At the PET-OMAD-S (machine-learned potential) level, CrB-type vanadium monoboride ((100) plane strained biaxially by +2.4%) shows a lowest optical-branch frequency at the BZ center (negative for an imaginary mode) of 267.3 cm⁻¹. At the SevenNet-0+D3(BJ) (machine-learned potential) level, rhombohedral PtSnTiS6 (R3) ((0001) plane strained biaxially by +1.2%) (remark: doubtful: it relaxed to a cell whose proportions differ from the given one's by over 8%) shows a lowest optical-branch frequency at the BZ center (negative for an imaginary mode) of 57.66 cm⁻¹. According to r2SCAN+D3(BJ), monoclinic SnVSSe3 (Cm) (at the lattice parameters of ZrSnSSe3) (remark: doubtful: the cells may differ in a second way, such as a distortion that only some of them made, so their differences needn't come from the stated change) has a lowest optical-branch frequency at the BZ center (negative for an imaginary mode) of -52.30 cm⁻¹. At the MACE-MPA-0 (machine-learned potential) level, tetragonal CuAg2AsS4 (I-42m) shows a lowest optical-branch frequency at the BZ center (negative for an imaginary mode) of 46.28 cm⁻¹. At the HSE06 hybrid DFT level, tetragonal Al2Pd4TiSc (P4/mmm) shows a lowest optical-branch frequency at the BZ center (negative for an imaginary mode) of 80.10 cm⁻¹. At the DFT (PBEsol) level, MnFe2Al (Fm-3m) (remark: not the ground state) shows a lowest optical-branch frequency at the BZ center (negative for an imaginary mode) of 247.4 cm⁻¹. At the MACE-MPA-0 (machine-learned potential) level, ilmenite-type calcium metastannate (-1% uniaxial deformation along [11-20]) shows a lowest optical-branch frequency at the BZ center (negative for an imaginary mode) of 142.8 cm⁻¹. At the HISS level, Sr2FeO3 (Immm) (remark: doubtful) shows a lowest optical-branch frequency at the BZ center (negative for an imaginary mode) of 107.8 cm⁻¹. At the r2SCAN+D3(BJ) level, tetragonal Bi3S3Te2 (I4/mmm) shows a lowest optical-branch frequency at the BZ center (negative for an imaginary mode) of -150.5 cm⁻¹. At the MACE-MPA-0 (machine-learned potential) level, rhombohedral Cd4MgS2Te3 (R3m) shows a lowest optical-branch frequency at the BZ center (negative for an imaginary mode) of 21.18 cm⁻¹. According to DFT-LDA, tetragonal V2Se (P4/nmm) has a lowest optical-branch frequency at the BZ center (negative for an imaginary mode) of 43.28 cm⁻¹. At the r2SCAN meta-GGA level, cubic AlCuNiHf (F-43m) shows a lowest optical-branch frequency at the BZ center (negative for an imaginary mode) of 129.2 cm⁻¹.